Computed values

AuHgPbAs2 (gold mercury lead arsenide) (space group Cm) by DFT (LDA) -> density of states within about 0.2 eV of the Fermi level 0.332 states/eV per atom
BiSe (space group P63/mmc), on the lattice of InSe by PBE+rVV10L (remark: doubtful) -> density of states within about 0.2 eV of the Fermi level 0.521 states/eV per atom, mean Fermi velocity 6.869 10⁵ m/s
Fe2OS (space group R-3m) by DFT-PBEsol (remark: not the ground state) -> density of states within about 0.2 eV of the Fermi level 1.079 states/eV per atom, mean Fermi velocity 2.230 10⁵ m/s, spin polarisation near the Fermi level -43.38 %, largest spin moment on one atom 2.945 μB
SrVS3 (strontium vanadium sulfide) (space group P63/mmc), on the lattice of BaVS3 by DFT (LDA) -> density of states within about 0.2 eV of the Fermi level 0.737 states/eV per atom, spin polarisation near the Fermi level 80.10 %, largest spin moment on one atom 0.777 μB
CNTi2 (space group Pmmn), +1.6% uniaxial strain along [010] by SCAN -> density of states within about 0.2 eV of the Fermi level 0.283 states/eV per atom
BaSrSi4 (space group I-4m2), +1.5% biaxial strain in the (001) plane, other dimensions held by DFT-PBEsol -> density of states within about 0.2 eV of the Fermi level 0.309 states/eV per atom, energy relative to the unstrained cell 3.698 meV/atom, mean in-plane stress, positive in tension 1.672 GPa
TiW2 intermetallic (space group Cmmm), -1.5% biaxial strain in the (001) plane by DFT-PBE -> density of states within about 0.2 eV of the Fermi level 0.930 states/eV per atom, energy relative to the unstrained cell 8.273 meV/atom, mean in-plane stress, positive in tension -5.365 GPa
SnSi2 (space group P6/mmm), at 3 GPa by DFT-r2SCAN -> density of states within about 0.2 eV of the Fermi level 0.490 states/eV per atom, mean Fermi velocity 12.55 10⁵ m/s
BaSrPb2O6 (barium strontium lead oxide) (space group P4/mmm) by DFT-PBEsol (remark: doubtful) -> density of states within about 0.2 eV of the Fermi level 0.112 states/eV per atom
Ta2TiSi6 (tantalum titanium silicide) (space group C222), -2% uniaxial strain along [010] by DFT-PBE -> density of states within about 0.2 eV of the Fermi level 0.229 states/eV per atom
NbMo2 intermetallic (space group I4/mmm) by optB88-vdW -> density of states within about 0.2 eV of the Fermi level 0.505 states/eV per atom, mean Fermi velocity 7.503 10⁵ m/s, shear modulus (Hill average) 95.64 GPa, Young's modulus (Hill average) 252.5 GPa, elastic constant C11 409.2 GPa, elastic constant C12 148.2 GPa
PdCoB2 (palladium cobalt boride) (space group Pmn21) by MS2 -> density of states within about 0.2 eV of the Fermi level 0.423 states/eV per atom